Calculated properties

PBEsol predicts that monoclinic CsRbCdMg₂O₄ in Cm (remark: without LO-TO splitting) has a highest phonon wavenumber at q = 0 (without LO–TO splitting) of 550 1/cm.
r2SCAN gives rhombohedral CaPdAs₂O₆ in R3 a V/N of 15 Å³/atom.
rVV10 gives hexagonal gold monocyanide in P6mm a V/N of 17 Å³/atom.
v2-sregTM gives NaLi2N in I-4m2 (remark: doubtful: the gap is so narrow that the bands may be inverted) a direction-averaged hole mass mh (harmonic mean) of 1.848 m_0.
r2SCAN gives tetragonal CuNiSn in P4₂/mmc a lattice parameter along the a axis of 4.233 Å, a lattice parameter c of 5.400 Å, a theoretical density of 8.272 g/cc and an avg. NN distance rNN of 2.510 Å.
PBEsol gives monoclinic Ba₂SrPbPt₂O₆ in Cm (remark: without LO-TO splitting) a highest phonon wavenumber at q = 0 (without LO–TO splitting) of 607 1/cm.
MACE-MPA-0 (machine-learned potential) predicts that rhombohedral BaCuNiGa in R3m has a V/N of 23 Å³/atom.
HSE12s predicts that GeSi7C2 in R3m has a calculated bandgap of 0.0 eV.
MS-B86bl predicts that tetragonal MgScSi₂ in P4/mmm has a N(E) within ~0.2 eV of EF of 0.467 states/eV per atom and an average vF of 6.500 10⁵ m/s.
HISS+SOC gives rhombohedral KRbCdSnCl₆ in R3 a maximum zone-centre phonon frequency ω_max of the modelled cell of 264.4 1/cm.
MACE-MPA-0 (machine-learned potential) predicts that trigonal Ga₃AlN₃As in P3m1 has a lowest optical-branch frequency at the BZ center (negative for an imaginary mode) of 67.41 1/cm.
r2SCAN gives hcp aluminium a N(E) within ~0.2 eV of EF of 0.385 states/eV per atom and an average vF of 15.34 10⁵ m/s.
LDA gives tetragonal AgHg₂BSe₄ in I4̄ (+1.6% biaxial strain in the (001) plane) (remark: without LO-TO splitting) a highest phonon wavenumber at q = 0 (without LO–TO splitting) of 542 1/cm.
HSE06 gives tetragonal aluminum monophosphide in P4₂/mnm (on the lattice of AlAs) an avg. NN distance rNN of 2.453 Å and a mean P-site bond distance (CN = 4) of 2.461 Å.
HSE06 predicts that InGaAl2P4 in I-4 has a mixing enthalpy with respect to I4̄2d InAlP₂ and I4̄2d GaAlP₂ of 7.474 meV atom⁻¹.
PBEsol gives orthorhombic BeCd₄SeTe₄ in Imm2 a lowest optical-branch frequency at the BZ center (negative for an imaginary mode) of 27.73 1/cm.
PBEsol predicts that tetragonal WMo₅Pt₂ in P4̄m2 (remark: without LO-TO splitting) has a highest phonon wavenumber at q = 0 (without LO–TO splitting) of 263 1/cm.
PET-OMat-S (machine-learned potential) predicts that SrZnGa in P63/mmc (remark: without LO-TO splitting) has a highest phonon wavenumber at q = 0 (without LO–TO splitting) of 165 1/cm.
SevenNet-l3i5 (machine-learned potential) gives orthorhombic RbNbSe₃ in Cmc2₁ (+2% biaxial strain in the (001) plane) a V/N of 31 Å³/atom.
HSE06 gives MgZn3Zr4Rh4 in I4mm (-2.4% uniaxial strain along [001], other dimensions held) a N(E) within ~0.4 eV of EF of 0.431 states/eV per atom, an E_strained − E_unstrained of 5.896 meV atom⁻¹ and a uniaxial stress (tension positive) of -5.000 GPa.
PBEsol predicts that rhombohedral Ag₃NbSe₃Te in R3m has a lowest optical-branch frequency at the BZ center (negative for an imaginary mode) of 41.93 1/cm, a direction-averaged optical dielectric constant of 6.627 and an isotropically averaged refractive index n(λ → ∞) of 2.574.
r2SCAN predicts that orthorhombic Cd₂Zn₂S₃Se in Cmm2 has an electron effective mass of 0.16 m_0.
HSEsol gives MgHg4S3Te2 in R3m a calculated bandgap of 0.0 eV.
r2SCAN predicts that MoFe5 in C2/m (remark: doubtful) has a N(E) within ~0.2 eV of EF of 0.580 states/eV per atom, a spin polarisation of the electronic states near the Fermi level of 10.42 % and a largest atomic spin magnetic moment of 2.718 μB.
PET-OMat-S (machine-learned potential) predicts that TaNbFe in Imma has a lowest optical-branch frequency at the BZ center (negative for an imaginary mode) of 32.15 1/cm.
PBEsol gives cubic Sm₂Rh₆BC in Fm3̄m a lattice parameter along the a axis of 8.329 Å, a theoretical density of 10.82 g/cc and an avg. NN distance rNN of 2.238 Å.
DD-r²SCANH predicts that monoclinic Mg₂CdZnSe₄ in Cm (+1.6% biaxial strain in the (001) plane, other dimensions held) has a calculated bandgap of 3.1 eV.
HSEsol gives monoclinic SrTaF₇ in P2₁/m a calculated bandgap of 7.7 eV.
ωB97X gives orthorhombic TiSnS₄ in P222₁ a calculated bandgap of 7.2 eV.
mBEEF predicts that tetragonal Zr₂AgZn in P4/mmm has a V/N of 19 Å³/atom.
HSE12 predicts that orthorhombic Ni₂Ta₄S₇O₅ in Amm2 (remark: doubtful) has a calculated bandgap of 0.5 eV.
PBEsol predicts that rhombohedral HfNbSiN in R3m has a ⟨ρλ⟩ (orientational average) of 15.97 10⁻¹⁶ Ω m², a basal-plane resistivity scaling figure of merit (ρ0λ) of 14.58 10⁻¹⁶ Ω m², a (ρλ)_c of 19.71 10⁻¹⁶ Ω m², a polycrystalline Poisson's ratio ν (Hill average) of 0.358, a polycrystalline longitudinal sound velocity of 5.456 km/s and a vt (polycrystal) of 2.568 km/s.